Simulation summary

When La3Zn2Ga (P4/mmm, tetragonal) (under biaxial strain of +1.5% in the (100) plane) is calculated with DFT-r2SCAN, the cell parameter along the c axis is 11.61 Å, the calculated density is 6.335 g/cc, the mean nearest-neighbour distance is 3.255 Å, the shortest center-to-vertex distance in the La coordination polyhedron is 3.240 Å, the longest center-to-vertex distance in the La coordination polyhedron is 3.310 Å and the lattice strain perpendicular to the (100) planes is -1.673 %.
When Ta3W2Mo (P4/mmm, tetragonal) is calculated with HSE03, the theoretical E_gap is 0.0 eV.
We ran DFT-HSE06 on Ti4CdAg (P4/mmm, tetragonal) and found that its theoretical E_gap is 0.0 eV.
We ran DFT-PBEsol on AgIrS2 (P-3m1) and found that its average volume per atom is 17 Å³ per atom.
When Mg2Sn2Se3Te (Cm, monoclinic) (under biaxial strain of -1% in the (100) plane) is calculated with DFT (LDA), the ΔE vs. the undeformed cell is 1.272 meV atom⁻¹ and the mean in-plane stress σ_∥ (positive = tensile) is -0.861 GPa.
When NiCu3Ag2 (P-3m1, trigonal) (uniaxial [0001] strain of -1%) is calculated with DFT-PBEsol, the density of electronic states g(E) within roughly 0.2 eV on either side of the Fermi level is 0.470 states/eV per atom, the ΔE vs. the undeformed cell is 0.638 meV atom⁻¹ and the uniaxial stress σ (positive in tension) is -1.906 GPa.
When La4Te2Se2HF3 (Cm, monoclinic) is calculated with DFT-HSE06, the average volume per atom is 22 Å³ per atom.
We ran DFT-r2SCAN on HfNbNiSi3 (Amm2, orthorhombic) and found that its enthalpy of formation is -0.5 eV/atom.